DFT results

According to GGA-PBEsol, Zr4MoN3 (P63/mmc, no. 194) has a cell volume per atom of 13.7 A^3/atom.
According to r²SCAN+D3(BJ), W2MoSe4Te2 (P3m1, no. 156) (-0.75% equibiaxial strain in (0001)) has an average electron effective mass of 0.49 m₀.
According to GGA-PBEsol, VGaS2 (R-3m, no. 166) has a cell volume per atom of 17.0 A^3/atom.
According to GGA-PBEsol, Hf2CSe MAX phase has a ΔEf of -1.28 eV per atom.